Crystal; Space group; Case; Method; Remark; Isotropic hyperfine constant a_iso of rhodium-103 [MHz]; Anisotropic ¹⁰³Rh hyperfine constant b (A∥ = a + 2b) [MHz]
corundum (Al2O3); -; Rh_Al, charge +2, spin 1, about C1 symmetry, nucleus: Rh with 6 O at 1.84 to 1.98 Å, part of the defect and with the most spin; DD-PBE0 on HSE06 geometries; "transition-metal guests' couplings missed their lab check; the orbital term is left out, and may be large"; 42.3; -11.3
m-ZrO2; -; Rh_Zr, charge -2, spin 1/2, about C1 symmetry, nucleus: Rh with 5 O at 2.02 to 2.19 Å, part of the defect and with the most spin; r2SCAN on HSE06 geometries; "transition-metal guests' couplings missed their lab check; this charge is never the stable one; the orbital term is left out, and may be large"; 61.3; -21.2
rutile SnO2; P4_2/mnm, #136; Rh_Sn, charge 0, spin 1/2, about D2h symmetry, nucleus: Rh with 6 O at 1.97 to 2.01 Å, part of the defect and with the most spin; hybrid DFT (HSE06); "transition-metal guests' couplings missed their lab check; the orbital term is left out, and may be large"; 41.0; 23.6
beta-Si3N4; -; Rh_i, charge +2, spin 1/2, about Ci symmetry, nucleus: Rh with 6 N at 2.29 to 2.49 Å, part of the defect and with the most spin; r2SCAN on HSE06 geometries; "transition-metal guests' couplings missed their lab check; the orbital term is left out, and may be large"; 58.8; -17.8